Compound, Space group, System, Method, Remark, Computed maximum gap around the Fermi energy [eV]
Cs2OsO2F4, C2/m, "neutral O vacancy, 36-atom cell", HSE06, doubtful, 1.479